DFT results

Calculations on Al<sub>2</sub>GaTe<sub>2</sub>S<sub>2</sub> (Pm, monoclinic) with DFT (PBE) yield a heat of formation of -0.49 eV per atom. Calculations on Al substituting for Ge (site 2 of 3) in Ge3Si2C (P3m1) (8.33% Al) with GFN1-xTB (tight binding) yield an average DOS within approximately ±0.4 eV of the Fermi level of 0.226 states/eV per atom. With DFT (PBE), we obtain for the (110) facet of TiGeSi (F222, orthorhombic) (8.5 Å film) a mean nearest-neighbour distance of 2.546 Å, an extent of the slab's atomic coordinates along the surface normal of 7.603 Å and a shortest interatomic distance of 2.498 Å. Calculations on the (11-20) facet of Hg<sub>2</sub>AsI (R3m, rhombohedral) (4.4 Å film) with r2SCAN meta-GGA yield a CBM depth below vacuum of 3.37 eV. Calculations on LaThW<sub>2</sub>B<sub>8</sub> (Amm2, orthorhombic) with PET-MAD-S 1.6 (machine-learned potential) yield a bulk modulus K of 201 GPa. With DFT (PBE), we obtain for the (11-20) facet of PbSiC<sub>2</sub> (P3m1, trigonal) (6.8 Å film) a theoretical direct band gap of 0.384 eV. With r2SCAN meta-GGA, we obtain for a P-for-S substitution (next to 6 Sn) in Pb<sub>2</sub>Sn<sub>2</sub>S<sub>3</sub>Se (R3m, rhombohedral) (1 in 12) an a-axis length of 4.181 Å, a c-axis length of 41.27 Å, an average bond length at the dopant site (6 nearest neighbors) of 2.840 Å and a per-atom volume change ΔV/V<sub>0</sub> of -1.826 %. With PET-OMAD-S (machine-learned potential), we obtain for W<sub>4</sub>Mo<sub>3</sub> (I4/mmm, tetragonal) a heat of formation of 0.00 eV per atom. With PBEsol+D3, we obtain for a sheet of SbAsO4 a valence band maximum below the vacuum level of 6.64 eV. With DFT (PBEsol), we obtain for a neutral Te vacancy (site 6 of 6) in a sheet of BiSb<sub>3</sub>Te<sub>6</sub> (20-atom cell, from the pure elements) a defect formation energy of 1.29 eV. Calculations on HfZrAu<sub>4</sub> (C2/m, monoclinic) with DFT (PBEsol) yield an average DOS within approximately ±0.2 eV of the Fermi level of 0.487 states/eV per atom. Calculations on a sheet of CdCl<sub>2</sub> (P-4m2, tetragonal) (1 layer) with r²SCAN+D3(BJ) yield a theoretical VBM–CBM gap of 4.31 eV. Measurements on bulk CdCl2 (phase not stated) find a band gap of 6.7 eV (35 K, approximate, onset of interband transition above exciton peak, reflectance). Calculations on a neutral C interstitial in YLuB<sub>4</sub>C<sub>4</sub> (P4/m, tetragonal) (40-atom cell) with DFT (PBEsol) yield an average DOS within approximately ±0.4 eV of the Fermi level of 0.149 states/eV per atom. Calculations on ScGaN<sub>2</sub> (P4/mmm, tetragonal) with WC yield an atomic volume of 10.6 A^3/atom. Calculations on the (0001) facet of rhombohedral In<sub>2</sub>O<sub>3</sub> (7.3 Å film) with HSE06@PBE yield a theoretical VBM–CBM gap of 2.96 eV. Experiment gives bulk In2O3 (corundum type, R-3c) a band gap of 3.0 eV (approximate). Calculations on a Zr-for-Ti substitution in TiPt<sub>3</sub> (Cmmm, orthorhombic) (under -0.5% of biaxial strain in the (110) plane, 12.5% Zr) with DFT-LDA yield an average DOS within approximately ±0.4 eV of the Fermi level of 0.504 states/eV per atom.